r2SCAN on r2SCAN+rVV10 geometries predicts that a Nb atom (in Cl4Nb; bonded to 4 Cl, and to 2 O of the surface) of reacted NbCl5 (split into Cl4Nb (on Hf and O) and Cl (on Hf)) on bare monoclinic HfO2(-111) (coverage 0.76 per nm²) (remark: other products may be lower) has a Bader effective charge of niobium in the ground state of 2.54 e.
r2SCAN molecular dynamics gives one impact of a neutral 25 eV Ar atom on Si(100)-(2×1), with one H on each dimer atom, after adding 2.5 HCl per nm² (incident along the normal, on a line that passes 0.89 Å from H 0.8 Å below the top and 0.40 Å from Si 2.1 Å below the top, slab at 0 K, depths below the host's highest atom, negative above it) (remark: one trajectory, not a mean) a nearest-neighbor distance d<sub>NN</sub> of the projectile at 1.2 fs of 2.99 Å, a nearest-neighbor distance d<sub>NN</sub> of the projectile at 7.1 fs of 2.40 Å, a nearest-neighbor distance d<sub>NN</sub> of the projectile at 13.1 fs of 1.92 Å, a nearest-neighbor distance d<sub>NN</sub> of the projectile at 19 fs of 1.93 Å, a nearest-neighbor distance d<sub>NN</sub> of the projectile at 25.6 fs of 1.84 Å and a nearest-neighbor distance d<sub>NN</sub> of the projectile at 31.2 fs of 1.60 Å.
optB88-vdW//rev-vdW-DF2 predicts that MoBr<sub>3</sub>(ads) → MoBr<sub>2</sub>(ads) + Br(ads) on Si-terminated Mo<sub>5</sub>Si<sub>3</sub>(110) (remark: this method puts whole depositions too far uphill) has a reaction energy with each species adsorbed separately of -0.33 eV.
DFT (PBEsol) predicts that S_Si at the coincidence-site-lattice interface between Si-terminated NiSi<sub>2</sub>(111) and O-terminated α-quartz SiO<sub>2</sub>(0001) (one solute per 0.88 nm² of interface, lattice-matched at 7:4 surface cells with a 19.1° twist, mismatch strain of 2.4% and 2.4% taken up by SiO<sub>2</sub>) (remark: the same calculation in r2SCAN missed its lab check; an idealized interface, with no sites tried inside the SiO2; the partner has distorted; the conductor would break within itself first; the bare oxygen-rich face may have a lower form) has a Rice-Wang embrittlement energy per solute atom, signed negative for embrittlers and positive for cohesion enhancers, solute ending up on the NiSi<sub>2</sub> fracture surface of -1.43 eV.
LAK ΔSCF on r2SCAN geometries gives an In atom (with a share of the trapped electrons; neighbours O at 2.18, 2.22, 2.24 and 2.45 Å; nearest metal Ga at 2.68 Å; 1.72 Å from the defect) at an O vacancy holding one H (charge -1; as H on metal; the missing O was bonded to 1 In and 2 Ga; nearest metals Ga at 1.6 Å, In at 1.7 Å, Ga at 2.1 Å, In at 3.5 Å and In at 3.6 Å) in a-In–Ga–Zn–O with cation ratio In:Ga:Zn = 4:1:1 (remark: not checked against measurements; a learned potential made the glass; it may ionize in a larger cell; metals trap two of the electrons, and in HSE06 such forms are almost never as stable as charge +1; without the cell's charged background, about 0.2 eV higher per unit of positive charge) a core-electron binding energy shift ΔCEBE of In 3d from the In mean in the defect-free film of -0.30 eV.
DFT (r2SCAN) gives a silicon dangling bond back-bonded to three silicon atoms near the interface of HfSiO<sub>4</sub> with Si(001) (0.5 Å into the Si from interface 2, the lower (001) face of Si against HfSiO4, total charge +1, reaction: Si-H → bare Si + H in a nearby bond) (remark: one path at one site in one model; the same calculation in HSE06 missed its lab check) an energy of the transition state relative to the final state of 0.50 eV.
rev-vdW-DF2 gives gaseous InC14H33O4Si, the monomer of In2(C12H27O4Si)2(Me)4 (C12H27O4Si has SMILES CC(C)(C)O[Si]([O-])(OC(C)(C)C)OC(C)(C)C) (from the crystal with space group Pnn2, 2 formula units per primitive cell, hypothetical packing copied from the Al analogue) a molecular dipole moment of 1.80 D.
HSE06 ΔSCF on r2SCAN geometries gives the complex formed by a P substitutional on Si and an O vacancy defect (P<sub>Si</sub>–Vac<sub>O</sub>) in zircon (ZrSiO<sub>4</sub>) (charge -3, atom: Zr with 7 O at 2.18 to 2.51 Å and 1 P at 2.40 Å, 2.4 Å from the defect) (remark: such values missed their lab check, which had only other elements) a Zr 3d binding energy shift with respect to the pristine bulk of -2.92 eV.
DFT (PBEsol) gives the band of the antisymmetric deformation of CH3 bonded to Si (6 modes per cell) at the reacting site after the step S-H* + SiMe3(NMe2) → S-SiMe3* + HNMe2 on fully passivated Ge(100)-2×1 with one SH on each dimer atom along one side of the row and one H on each along the other (simulation cell of 1.3 nm²) (remark: not checked against measurements; the product may have lower forms) an I<sub>IR</sub> per cell (E ⊥ surface) of 5.4 km/mol.
r2SCAN on HSE06 geometries gives a Re substitutional on Si (Re<sub>Si</sub>) in alpha-quartz silicon(IV) oxide (charge 0, spin 1/2, about C2 symmetry, nucleus: O with 2 Si at 1.61 Å, 4.25 Å from the atom with the most spin, mean of 2 alike) a ¹⁷O C<sub>Q</sub> of -5.25 MHz and a spin-up minus spin-down electron count in the atom's Voronoi cell of 0.001 electrons.
DFT (r2SCAN) gives interstitial In in zinc-blende InP (F-43m) (net spin 1 μB at charge +2 and 0 μB at charge +1) (remark: such barriers missed their lab check, and real ones can be far lower) a classical electron capture barrier at charge +2 from the configuration coordinate diagram of 0.18 eV, a Marcus activation energy for electron capture by the defect in charge state +2 of 0.10 eV, a hole capture barrier E<sub>b</sub> (classical, CCD, initial charge state q = +1) of 0.22 eV and a Marcus activation energy for hole capture by the defect in charge state +1 of 0.29 eV.
B3LYP-D4/C-PCM gives the fourth transition state in the aqueous cleavage of the Si-N bond of Si(NH2)(OH)2-N(SiH3)2 (a cluster model of silicon nitride) by HO2⁻ (keeping its O-O bond) (3 further explicit waters, etchant at 1 mol/L, associative path; at this point: H transfer) an internuclear distance of the scissile Si–N bond to the leaving group of 1.998 Å and a magnitude of the imaginary wavenumber of 192 cm⁻¹.
hybrid DFT (HSE06) predicts that N on Si's site with added H near the interface of pseudomorphic Si0.75Ge0.25 on Si(001) (z = 7.9 Å into Si<sub>0.75</sub>Ge<sub>0.25</sub>, with z = 0 at interface 1) (remark: one site in one model; the passivant doesn't stay bonded at the defect; not checked against measurements) has a dissociation energy for release of a free H atom, defect charge q = 0 in both initial and final states of 2.69 eV, a H binding energy E<sub>b</sub> (free-atom reference, E<sub>F</sub> at the Si<sub>0.75</sub>Ge<sub>0.25</sub> VBM, positive = bound) of 2.53 eV, a H binding energy relative to the gas-phase atom (positive when bound, E<sub>F</sub> midway between the VBM and CBM of Si<sub>0.75</sub>Ge<sub>0.25</sub>) of 2.69 eV and an E<sub>bind</sub>(H) (isolated-atom reference, exothermic positive, E<sub>F</sub> = E<sub>CBM</sub> of Si<sub>0.75</sub>Ge<sub>0.25</sub>) of 2.35 eV.
HSE06 on r2SCAN geometries gives cubic SrTiO3 (Pm-3m) with Mo on 12.5% of the Ti sites (2.1×10²¹ cm⁻³) (periodic array of neutral dopants, at the undoped r2SCAN lattice, no spin-orbit coupling) (remark: not checked against measurements; its carriers are neither clearly free nor bound) a shift of the lowest majority-spin VBM-derived level upon doping of -0.207 eV, a majority-spin VB edge spectral weight in the lowest split component of 13 %, a shift of the second-lowest majority-spin VBM-derived level upon doping of -0.077 eV and a 2nd-lowest E<sub>v</sub> sublevel spectral weight (majority spin) of 87 %.
optB88-vdW//rev-vdW-DF2 predicts that the dissociative step H<sub>2</sub>* → 2 H* on the Rh(211) slab precovered to 2.2 MeCp nm⁻² (A = 1.78 nm²) (remark: the same calculation in rev-vdW-DF2 missed its lab check on clean surfaces' barriers; no saddle, as the path falls straight to the products) has a maximum of the proposed path's energy profile (separately adsorbed products set to zero) of 0.62 eV.
RPBE//rev-vdW-DF2 gives SiHCl3 adsorbed on Si-terminated MnP-type RhSi(011) (axes b < a < c) precovered with 3.8 PF3 per nm² (A = 1.58 nm²) (remark: the same calculation in rev-vdW-DF2 missed its lab check on clean surfaces) an adsorption energy E<sub>ads</sub> (negative = bound) of 0.30 eV.
DFT (r2SCAN) gives an In atom (bonded to 5 O; 3.37 Å from the defect) at interstitial H (charge -1; as H on metal; nearest metals Zn at 1.7 Å, Zn at 1.8 Å, Zn at 2.9 Å, Zn at 2.9 Å and In at 3.1 Å) in a-In–Ga–Zn–O with cation ratio In:Ga:Zn = 5:1:6 (remark: not checked against measurements; a learned potential made the glass; usually not the lowest form at this charge; without the cell's charged background, about 0.2 eV higher per unit of positive charge; with the core hole its sign may differ) an initial-state In 1s core-level binding energy shift relative to the In average in the defect-free film of 0.07 eV and an In 1s binding energy shift in the initial-state approximation, relative to the same atom without the defect of 0.17 eV.
r2SCAN on r2SCAN+rVV10 geometries gives a surface Ti atom (bonded to 5 N, and to C of the adsorbate; 0.1 Å below the adsorbate-free surface's top heavy atom) beside the adsorbed product of the step W(CO)6 → W(CO)5* + CO* on bare, unpassivated (100) TiN (coverage = 0.86/nm2) (remark: the program warned about the relaxation's electronic state; the product may have lower forms) a Bader effective charge of titanium in the ground state of 1.81 e and an atoms-in-molecules (AIM) charge on Ti with the core vacancy present and its charge counted of 1.45 e.
hybrid DFT (HSE06) predicts that Ag adsorbed on free-standing monolayer 1T-HfS<sub>2</sub> (remark: a shallow level, mostly set by the cell's size; depends on the cell's size; such values missed their lab check) has a (+/0) donor level above the valence band of 1.92 eV, a (+/0) donor level below the conduction band of 0.27 eV and an absolute (+1/0) transition level (vacuum level = 0) of -5.14 eV.
DFT (r2SCAN) gives a-In-Ga-Zn-O (In:Ga:Zn = 2:1:2) containing an O_i defect (charge -1, with O bonded to Ga at 1.90 Å, Zn at 1.93 Å, In at 2.14 Å) (remark: a learned potential made the glass) a net charge on that O (Bader partitioning) of -1.14 e.
r2SCAN+rVV10 predicts that the band of the rock of CH3 bonded to three Ru (the lower in wavenumber of 2 such; one mode per cell) at the reacting site after the step OMe* → O* + CH3* (earlier: OMe is adsorbed alone) on clean Ru(0001) surface (simulation cell of 1.0 nm²) (remark: not checked against measurements; the product may have lower forms) has an I<sub>IR</sub> per cell (E ⊥ surface) of 0.0 km/mol.
DFT (r2SCAN) gives the 17 O atoms (those within 4 Å of the defect) at an O vacancy holding two H (charge 0; as two H on metals; the missing O was bonded to 4 Zn; nearest metals Zn at 1.6 Å, Zn at 2.1 Å, Zn at 2.1 Å, Zn at 2.7 Å and Zn at 3.5 Å) in amorphous Ga-Zn oxide (Ga:Zn = 1:5) (remark: not checked against measurements; a learned potential made the glass; includes a lasting rearrangement of the glass) an average initial-state O 1s core-level binding energy shift relative to the same atoms in the defect-free structure of 0.03 eV.
In the lab, Co (Fm-3m) shows a mean surface energy of 2.282 J/m² (high temperature, near melting point). LDA on rescaled PBEsol geometries predicts that the (301) facet of cobalt metal (Co) (Fm-3m) (stepped surface with (100) terraces, unreconstructed) (remark: not checked against measurements) has a specific surface energy of 3.4 J/m2.
DFT (r2SCAN) predicts that a Ti substitutional on Al (Ti<sub>Al</sub>) in ruthenium monoaluminide (RuAl) (Pm-3m) (CsCl-type, supercell with 108 lattice sites) has a magnetic moment on the Ti atom of 0.00 μB.
optB88-vdW//rev-vdW-DF2 gives CH<sub>3</sub>CH(CH)N on the mixed cobalt/silicon-terminated CoSi<sub>2</sub> (110) surface (remark: the same calculation in rev-vdW-DF2 missed its lab check) a formation energy w.r.t. CH<sub>4</sub>(g) + NH<sub>3</sub>(g) + H<sub>2</sub>(g) of 1.87 eV.
DFT (r2SCAN) gives vacancy-compensated Na-doped wurtzite Zn<sub>0.67</sub>Mg<sub>0.33</sub>O (Na on 8.33% of cation sites, vacancies on 4.17% of O sites) (no applied stress, one SQS realization with cell contents Zn<sub>28</sub>Mg<sub>16</sub>Na<sub>4</sub>O<sub>46</sub>) (remark: not checked against measurements) a piezoelectrically stiffened longitudinal sound velocity along the c axis of 6.42 km/s.
DFT (r2SCAN) predicts that a Zn atom (bonded to 4 O; 3.25 Å from the defect) at interstitial H (charge -1; as a hydroxyl; nearest metals Ga at 2.1 Å, Ga at 2.3 Å, In at 2.4 Å, Zn at 2.7 Å and Zn at 3.2 Å) in a-In–Ga–Zn–O with cation ratio In:Ga:Zn = 2:3:1 (remark: such values missed their lab check; a learned potential made the glass; the structure isn't a minimum in HSE06; metals trap two of the electrons, and in HSE06 such forms are almost never as stable as charge +1) has a ⁶⁷Zn quadrupolar coupling constant C_Q of 17.9 MHz and an asymmetry parameter of the nuclear quadrupole interaction of 0.42.
r2SCAN with HSE06 band edges predicts that an Ir substitutional on Ga (Ir<sub>Ga</sub>) in gallium monophosphide (GaP) has a zero-phonon line for hole capture in charge state -1 of 1.36 eV, a reorganisation energy λ for hole capture by a centre of charge -1 of 0.14 eV, a mean phonon energy ħω for hole capture at q = -1 of 32 meV, a lower bound on the Huang–Rhys factor S for hole capture in charge state -1 of 4.6, a classical barrier ΔE<sub>b</sub> for non-radiative hole capture in the -1 charge state of 2.53 eV and an emission FWHM at 300 K for hole capture in charge state -1 of 0.22 eV.
r2SCAN+rVV10 predicts that hexafluorobutadiene adsorbed on Si0.5Ge0.5(100), with OH on each dimer's Si and H on its Ge, on alternate sides of the row (molecular adsorption, coverage 0.82 nm⁻²) (remark: one random arrangement of the alloy; at best metastable, as a reacted form is lower in r2SCAN+rVV10) has a sum of the net atomic Bader charges over the adsorbate of -0.03 e and a change in vacuum level on adsorption of 0.03 eV.
rev-vdW-DF2//r2SCAN+rVV10 predicts that the reaction In* + 3 F* + CH3SH(g) → In vacancy + InF2(SCH3)(g) + HF(g) at a top In atom (originally bonded to 6 F) on InF3(01-12) (1.17 nm² cell) (remark: r2SCAN+rVV10 missed its lab check on which materials etch) has a total reaction energy per atom removed of 3.76 eV.
DFT (r2SCAN) gives F on O's site in amorphous In-Ga-Zn oxide (In:Ga:Zn = 1:3:2) (at an O site originally bonded to Ga at 1.79 Å, Zn at 1.94 Å, Zn at 2.10 Å, In at 2.41 Å) (remark: a learned potential made the glass; not checked against measurements; one site in one model) a Fermi level, counted upwards from the conduction band minimum, at which the ion takes two electrons and parts into a neutral O vacancy and a distant ion (charge +1) of 0.21 eV.
r2SCAN + a Boltzmann size-effect model gives WPt2 (Immm) ((001) top surface, current in that plane and perpendicular to [100], single crystal with fully diffuse surfaces) (remark: not checked against measurements; its bulk resistivity comes from a calculation that missed its lab check) a line resistivity at 295 K (5 nm CD, aspect ratio 1) of 46.4 uOhm cm, a line resistivity at 295 K (10 nm CD, aspect ratio 1) of 33.2 uOhm cm and a line resistivity at 295 K (20 nm CD, aspect ratio 1) of 26.6 uOhm cm.